Computed values

r2SCAN meta-GGA predicts that ZrTi₂C (C2/m, No. 12) has a mean Zr-site bond distance (CN = 10) of 3.087 Å.